Computed values

Q: What does r2SCAN meta-GGA give for an O atom (bonded to 1 In and 2 Ga; 2.91 Å from the defect) at interstitial H (charge -1; as H on metal; nearest metals In at 1.8 Å, In at 2.3 Å, Ga at 3.2 Å, Zn at 3.5 Å and Ga at 3.5 Å) in InGaZnO4 (amorphous, low density, 5.53 g/cm³) (remark: such values missed their lab check; a learned potential made the glass; usually not the lowest form at this charge)?
A: The quadrupole coupling C_Q of ¹⁷O is 5.47 MHz and the field-gradient asymmetry η is 0.30.